Computed values

Task: estimate the GGA-PBEsol result for the point defect Zr_Al (4-fold site) in theta-Al2O3 [C2/m] (1 in 12).
Answer: net magnetic moment of the simulation cell (spin only) 1 Bohr magnetons and maximum spin magnetic moment on a single atom 0.257 Bohr magnetons

Q: What does r²SCAN give for the point defect Cd_In (next to 3 As and 1 Sb) in In2AlSb2As [P3m1] (25% Cd) (remark: doubtful)?
A: The net magnetic moment of the simulation cell (spin only) is 0.001 Bohr magnetons and the maximum spin magnetic moment on a single atom is 0.000 Bohr magnetons.

Q: What does GGA-PBEsol give for a neutral Ge vacancy in β-Ge3N4 [P63/m] (42-atom cell)?
A: The net magnetic moment of the simulation cell (spin only) is 4 Bohr magnetons and the maximum spin magnetic moment on a single atom is 0.788 Bohr magnetons.

Q: What does SCAN give for the point defect O_F in rutile MgF2 [P42/mnm] (under -2.4% of biaxial strain in the (001) plane, 25% O)?
A: The net magnetic moment of the simulation cell (spin only) is 1 Bohr magnetons and the maximum spin magnetic moment on a single atom is 0.529 Bohr magnetons.